Simulation summary

Formula, Space group, Theory, "Near-Fermi-level density of states (DOS, window half-width ≈ 0.2 eV) [states/eV per atom]"
Mo7Rh3, P3m1, GGA-PBEsol, 1.065